| Crystal | Space group | System | Theory | Remark | E_vac − E_VBM [eV] | measured |
|---|---|---|---|---|---|---|
| copper monoiodide | P4/nmm | sheet, number of layers: 2 | LDA | - | 4.82 | CuI (F-43m): ionisation energy 6 eV (photoemission threshold) |
| wurtzite cadmium monoxide(10-10) | P63mc | 12.6-Å-thick slab | PBE+D3(BJ) | - | 5.55 | - |
| InBiGaAlSb4 | I-4 | (100) surface, 9.6 Å film | PBEsol | doubtful: the cell's symmetry or starting geometry may have kept it from a lower structure | 4.51 | - |
| HfTiO4 | I-4m2 | (100) surface, 7.8 Å film | PBEsol | - | 6.86 | - |
| ordered In0.5Al0.5Sb(11-20) | P3m1 | 6.7-Å-thick slab | revPBE | - | 4.76 | - |
| ordered Hf0.5Zr0.5Se2 | C2/m | sheet, number of layers: 1 | optB88-vdW | - | 5.72 | - |
| Ga3InNa2O6 | - | sheet | PBE | doubtful | 4.34 | - |
| Cu3InO2(0001) | R-3m | 9.8-Å-thick slab | PBE | - | 4.45 | - |